3C-silicon carbide, Zn_Si, 3C polytype, charge 0, spin 1, about C3v symmetry, nucleus: Si with 4 C at 1.84 to 1.90 Å, 3.74 Å from the atom with the most spin, mean of 3 alike | PBEsol on HSE06 geometries (remark: the isotropic part lacks core polarization) | ²⁹Si Fermi contact term: -1.10 MHz | anisotropic ²⁹Si hyperfine constant b (A∥ = a + 2b): -0.75 MHz
diamond cubic Si (Fd-3m), Ga on Si's site next to interstitial Mn, charge 0, spin 2, about Cs symmetry, nucleus: Si with 3 Si at 2.35 to 2.39 Å, 1 Ga at 2.47 Å and 1 Mn at 2.70 Å, 2.7 Å from the atom with the most spin, mean of 2 alike | r2SCAN on HSE06 geometries (remark: the isotropic part lacks core polarization) | ²⁹Si Fermi contact term: -6.82 MHz | anisotropic ²⁹Si hyperfine constant b (A∥ = a + 2b): -2.24 MHz
zinc-blende Si₀.₅Ge₀.₅ (No. 216), Fe_Si, an ordered alloy, charge 0, spin 2, about C3v symmetry, nucleus: Si with 4 Ge at 2.40 to 2.42 Å, 3.92 Å from the atom with the most spin, mean of 3 alike | DD-PBE0 on HSE06 geometries (remark: the isotropic part lacks core polarization) | ²⁹Si Fermi contact term: -4.66 MHz | anisotropic ²⁹Si hyperfine constant b (A∥ = a + 2b): -0.75 MHz
sinoite (disilicon dinitride oxide), O_N-N_O complex, charge +1, spin 1/2, about C1 symmetry, nucleus: Si with 4 N at 1.70 to 1.72 Å, 1.7 Å from the atom with the most spin | r2SCAN on HSE06 geometries (remark: the isotropic part lacks core polarization) | ²⁹Si Fermi contact term: 30.6 MHz | anisotropic ²⁹Si hyperfine constant b (A∥ = a + 2b): -0.71 MHz
β-silicon nitride, Ti_Si-P_Si complex, charge 0, spin 1/2, about C1 symmetry, nucleus: Si with 4 N at 1.67 to 1.76 Å, 2.95 Å from the atom with the most spin | PBEsol on HSE06 geometries (remark: the isotropic part lacks core polarization) | ²⁹Si Fermi contact term: -24.5 MHz | anisotropic ²⁹Si hyperfine constant b (A∥ = a + 2b): -0.66 MHz
ZrSiO₄ (zirconium silicate) (No. 141), Hᵢ-v_O complex, charge 0, spin 1/2, about Cs symmetry, nucleus: Si with 1 H at 1.47 Å and 3 O at 1.61 to 1.62 Å, 3.2 Å from the atom with the most spin | r2SCAN on HSE06 geometries (remark: this charge is never the stable one; the isotropic part lacks core polarization) | ²⁹Si Fermi contact term: -240 MHz | anisotropic ²⁹Si hyperfine constant b (A∥ = a + 2b): -6.64 MHz
HfSiO4 (I41/amd), La on Hf's site next to La on Hf's site, charge 0, spin 1, about C1 symmetry, nucleus: Si with 4 O at 1.59 to 1.65 Å, 1.65 Å from the atom with the most spin | r2SCAN on HSE06 geometries (remark: the defect's images may have set the spin's place; the isotropic part lacks core polarization) | ²⁹Si Fermi contact term: 12.2 MHz | anisotropic ²⁹Si hyperfine constant b (A∥ = a + 2b): -0.35 MHz
quartz (silica) (No. 154), Zr_Si-Sn_Si complex, charge +1, spin 1/2, about C1 symmetry, nucleus: Si with 4 O at 1.60 to 1.61 Å, 3.38 Å from the atom with the most spin | DD-PBE0 on HSE06 geometries (remark: the isotropic part lacks core polarization) | ²⁹Si Fermi contact term: 1.02 MHz | anisotropic ²⁹Si hyperfine constant b (A∥ = a + 2b): -0.39 MHz
HfO2 (Pca21), Si on Hf's site next to interstitial O, charge +1, spin 1/2, about C1 symmetry, nucleus: Si with 6 O at 1.72 to 1.89 Å, part of the defect, 1.81 Å from the atom with the most spin | HSE06 (remark: the electron may be partly the host's own; the isotropic part lacks core polarization) | ²⁹Si Fermi contact term: 15.9 MHz | anisotropic ²⁹Si hyperfine constant b (A∥ = a + 2b): -0.81 MHz